r²SCAN predicts that the (110) surface of HgTe (F-43m) (6.9 Å film) has an average nearest-neighbor distance of 2.798 Å, a film thickness t from the outermost nuclear positions of 5.022 Å and a smallest interatomic separation of 2.788 Å. r²SCAN gives a (110) slab of YPaO₄ (yttrium protactinium oxide) (I4₁/amd) (5.7 Å film) an average nearest-neighbor distance of 2.172 Å, a film thickness t from the outermost nuclear positions of 3.936 Å and a smallest interatomic separation of 2.099 Å. GGA-PBEsol predicts that a (112̄0) slab of TaNbC₂ (tantalum niobium carbide) (P6̄m2) (4.5 Å film) has an average nearest-neighbor distance of 2.095 Å, a film thickness t from the outermost nuclear positions of 2.804 Å and a smallest interatomic separation of 2.041 Å. GGA-PBE gives the (100) surface of Cs2PdI2F4 (C2/m) (13.3 Å film) an average nearest-neighbor distance of 2.395 Å, a film thickness t from the outermost nuclear positions of 10.92 Å and a smallest interatomic separation of 1.972 Å. GGA-PBEsol gives a (100)-oriented slab of GeSiN₂O (about 10 Å thick (on the ordered crystal's own axes), with P for the outermost N) an average nearest-neighbor distance of 1.736 Å, a separation of the outermost nuclei along the surface normal of 9.549 Å and a shortest interatomic distance between a substituted site and the remainder of the film of 2.103 Å. PBE+D3(BJ) gives a 2D form of Zn₂PBr (R3m) (4 layers) an average nearest-neighbor distance of 2.363 Å, a separation of the outermost nuclei along the surface normal of 24.03 Å and a mean interlayer d-spacing of 6.798 Å. GGA-PBEsol gives a (001) slab of Ta₂NbGe₆ (tantalum niobium germanide) (C222) (20.3 Å film) an average nearest-neighbor distance of 2.624 Å, a film thickness t from the outermost nuclear positions of 18.39 Å and a smallest interatomic separation of 2.552 Å. GGA-PBE predicts that a (100) slab of CoNiSi₄ (cobalt nickel silicide) (P4/nmm) (5.7 Å film) has an average nearest-neighbor distance of 2.308 Å, a film thickness t from the outermost nuclear positions of 3.895 Å and a smallest interatomic separation of 2.279 Å. GGA-PBE gives a (100) slab of TaW intermetallic (Cmmm) (9.7 Å film) an average nearest-neighbor distance of 2.719 Å, a film thickness t from the outermost nuclear positions of 7.983 Å and a smallest interatomic separation of 2.656 Å. r²SCAN gives the (110) surface of Li2SiO3 (Cmc21) (9.2 Å film) an average nearest-neighbor distance of 1.685 Å, a film thickness t from the outermost nuclear positions of 7.944 Å and a smallest interatomic separation of 1.559 Å. GGA-PBEsol predicts that a (110) slab of Cu₂InAl₃ intermetallic (Fmm2) (8.6 Å film) has an average nearest-neighbor distance of 2.515 Å, a film thickness t from the outermost nuclear positions of 7.217 Å and a smallest interatomic separation of 2.433 Å. GGA-PBEsol predicts that the (001) surface of AuBe (P213) (4.7 Å film) has an average nearest-neighbor distance of 2.324 Å, a film thickness t from the outermost nuclear positions of 2.728 Å and a smallest interatomic separation of 2.324 Å. GGA-PBE predicts that a (110) slab of HfTiGe₂Si₂ (F222) (8.7 Å film) has an average nearest-neighbor distance of 2.592 Å, a film thickness t from the outermost nuclear positions of 7.727 Å and a smallest interatomic separation of 2.543 Å. r²SCAN gives a (112̄0) slab of InScO₃ (indium scandium oxide) (P3m1) (11.8 Å film) an average nearest-neighbor distance of 2.080 Å, a film thickness t from the outermost nuclear positions of 10.62 Å and a smallest interatomic separation of 1.944 Å. GGA-PBEsol predicts that a (010) slab of TiIrO₄ (titanium iridium oxide) (P2₁/c) (7.3 Å film) has an average nearest-neighbor distance of 1.903 Å, a film thickness t from the outermost nuclear positions of 6.504 Å and a smallest interatomic separation of 1.806 Å. PBE+D3(BJ) gives a 2D form of 3R-niobium(IV) sulfide (R3m) (4 layers) an average nearest-neighbor distance of 2.466 Å, a separation of the outermost nuclei along the surface normal of 20.90 Å and a mean interlayer d-spacing of 5.919 Å. DFT-LDA gives a (100) slab of PtZnAl₄ intermetallic (I422) (12.3 Å film) an average nearest-neighbor distance of 2.529 Å, a film thickness t from the outermost nuclear positions of 10.73 Å and a smallest interatomic separation of 2.467 Å. GGA-PBE gives a (100) slab of Ga₂Al₃As₅ (gallium aluminum arsenide) (Imm2) (4.1 Å film) an average nearest-neighbor distance of 2.419 Å, a film thickness t from the outermost nuclear positions of 2.541 Å and a smallest interatomic separation of 2.417 Å. r²SCAN gives a (110) slab of VCoSi (vanadium cobalt silicide) (F4̄3m) (7.6 Å film) an average nearest-neighbor distance of 2.252 Å, a film thickness t from the outermost nuclear positions of 5.641 Å and a smallest interatomic separation of 2.231 Å. GGA-PBE gives a (001) slab of rock-salt hafnium(III) nitride (11.4 Å film) an average nearest-neighbor distance of 2.223 Å, a film thickness t from the outermost nuclear positions of 9.219 Å and a smallest interatomic separation of 2.154 Å. GGA-PBE gives a (001) slab of MnP-type zirconium monotelluride (10.6 Å film) an average nearest-neighbor distance of 2.881 Å, a film thickness t from the outermost nuclear positions of 9.927 Å and a smallest interatomic separation of 2.837 Å. DFT-LDA predicts that a (0001) slab of quartz-type germanium(IV) oxide (5.6 Å film) has an average nearest-neighbor distance of 1.694 Å, a film thickness t from the outermost nuclear positions of 4.500 Å and a smallest interatomic separation of 1.629 Å. GGA-PBE gives a (010) film of Ca2AgSi (about 8 Å thick (on the ordered crystal's own axes), with Cd for the outermost Ag) an average nearest-neighbor distance of 2.855 Å, a separation of the outermost nuclei along the surface normal of 6.513 Å and a shortest interatomic distance between a substituted site and the remainder of the film of 2.596 Å. GGA-PBE predicts that the (110) surface of rock-salt PbTe (Fm-3m) (9.3 Å film) has an average nearest-neighbor distance of 3.079 Å, a film thickness t from the outermost nuclear positions of 7.270 Å and a smallest interatomic separation of 3.070 Å.